Calculated properties

Ba2Pt3H12 (barium platinum hydride) (space group I4/mmm) by r2SCAN → mass density 7.03 g/cc, energy above the convex hull of competing phases 217 meV atom⁻¹, atomization energy per atom 3.19 eV per atom, Fermi-level density of states 0.10 per eV per atom